DFT results

Crystal  Space group  Method  Heat of formation [eV/atom]  experimental value
Na2PtS2  Cmc21, no. 36  r2SCAN+rVV10  -1.0  -
TaAl2Si  I4/mmm  r2SCAN  -0.2  -
Tl3PO4  P63  r2SCAN  -1.7  -
ClNa3S  P63mc, no. 186  r2SCAN+rVV10  -1.5  -
AsCuSr  P63/mmc, no. 194  HSE06  -0.9  -
cinnabar-type mercury selenide  -  optB86b-vdW  -0.2  HgSe (sphalerite, F-43m): formation enthalpy -58.6 kJ/mol
GaTe2Y  R-3m, no. 166  r2SCAN+rVV10  -1.1  -
C2InNaO6  P2/c, no. 13  HSE06  -1.6  -
PdAlSi  F-43m  PBEsol  -0.5  -
BaCd2  Imma, no. 74  rev-vdW-DF2  -0.4  -
BaLi8Zn  R-3m, no. 166  r2SCAN  0.0  -
MgRhTe  F-43m, no. 216  r2SCAN  -0.6  -